Simulation summary

crystal & system & method & remark & result \\
\hline
bare Ru(0001) & reaction Ru(acac)3 → C15H20O6Ru* + H* (by C-H scission; Ru(acac)3 = tris(acetylacetonato)ruthenium) at a full inhibitor layer of aniline (bound by aniline → C6H6N* + ½ H2; 1.9 per nm²), 1.57 nm² cell & r²SCAN+rVV10 & - & transition-state C–H distance (reacting atoms) 1.42 Å; transition-state H–Ru distance (reacting atoms) 1.72 Å; transition-state C–Ru distance (reacting atoms) 2.26 Å \\
W(110) (clean surface) & reaction Al(iBu)3 → C12H26Al* + H* (by C-H scission; Al(iBu)3 = triisobutylaluminium) at a full inhibitor layer of (dimethylamino)trimethylsilane (bound by SiMe3(NMe2) → SiC5H14N* + ½ H2; 2.0 per nm²), slab cell with a surface area of 1.48 nm² & r²SCAN+rVV10 & the inhibitors move aside, over an unknown barrier & transition-state C–H distance (reacting atoms) 1.49 Å; transition-state H–W distance (reacting atoms) 2.12 Å; transition-state C–W distance (reacting atoms) 2.46 Å \\
bare Cu(111) & reaction Ru(EtCp)2 → C14H17Ru* + H* (by C-H scission; Ru(EtCp)2 = bis(ethylcyclopentadienyl)ruthenium) at a full inhibitor layer of imidazole (bound by imidazole → C3H3N2* + ½ H2; 6.1 per nm²), less one molecule per cell,, 1.48 nm² cell & r²SCAN+rVV10 & - & transition-state C–H distance (reacting atoms) 1.83 Å; transition-state H–Cu distance (reacting atoms) 1.52 Å; transition-state C–Cu distance (reacting atoms) 2.21 Å \\